formula	symmetry	method	remark	result
niobium selenide NbSe2	P-6m2, no. 187	r2SCAN+rVV10	elastically unstable	elastic tensor component C11 139 GPa; elastic tensor component C12 45.3 GPa; elastic tensor component C13 4.0 GPa; elastic tensor component C33 34.5 GPa; elastic tensor component C44 -7.3 GPa
Mn-Rh compound MnRh3	Cmmm, no. 65	r2SCAN	-	largest sphere-integrated spin magnetic moment 3.79 μB